DFT results

* MgNi3B [Pm-3m], neutral vacant B site (VB), 35 atoms per supercell, pure elements as reference: r²SCAN+rVV10 formation energy -0.14 eV
* Y4GeSnSe2 [I-4m2], neutral Ge vacancy, 32-atom cell, from the pure elements: PBEsol formation energy 2.41 eV
* Cd8Se3Te5 [Cm], neutral vacant Te site (VTe) (site 1 of 3), 32 atoms per supercell, pure elements as reference: PBEsol+D3 (remark: doubtful: it includes the strain energy of another functional's geometry) formation energy 2.74 eV
* Sc6PtTe2 [P31m], neutral Sc interstitial (Sc_i), 27 atoms per supercell, pure elements as reference: r²SCAN+SOC (remark: doubtful: it includes the strain energy of another functional's geometry) formation energy 3.39 eV
* Ni3Cu3Sn2 [Pmmm], neutral Sn-on-Ni antisite (next to 4 Cu, 4 Ni and 4 Sn), 32-atom cell, from the pure elements: HSE06 (remark: doubtful: it includes the strain energy of another functional's geometry) formation energy 1.31 eV
* La2Rh4AlGe3 [P-4m2], neutral vacant Rh site (VRh) (site 1 of 3), 30 atoms per supercell, pure elements as reference: r²SCAN+D3(BJ)-ATM+SOC (remark: doubtful: it includes the strain energy of another functional's geometry) formation energy 2.00 eV
* FrRb3Se2 [P-4m2], neutral vacant Rb site (VRb) (site 1 of 3), 24 atoms per supercell, pure elements as reference: HSE06 (remark: doubtful: it includes the strain energy of another functional's geometry) formation energy 2.66 eV
* PdAl6Ge2 [P31m], neutral vacant Al site (VAl) (12-fold site), 27 atoms per supercell, pure elements as reference: HSE06 (remark: doubtful: it includes the strain energy of another functional's geometry) formation energy 0.24 eV